DFT results

When K3Ce2VS6 (potassium cerium vanadium sulfide) (No. 12) is calculated with r2SCAN+rVV10, the net magnetic moment is 0.33 μB per atom.